Ca2PbSnF8 (space group P4mm) by PBE+D3(BJ) → atomic volume 15.4 Å³/atom
Hf$_{2}$ZrTiO$_{8}$ (space group I$\bar{4}$2m, tetragonal) by HSEsol → calculated smallest direct gap 5.080 eV